DFT results

Sr$_3$GeS$_4$ (space group R3m) | r2SCAN | density: 3.58 g/cm³ | energy above competing phases: 30 meV/atom | cohesive energy: 4.55 eV/atom
LuBiTe3 (space group R3m) | r2SCAN+D4 | volume: 34.0 Å³ per atom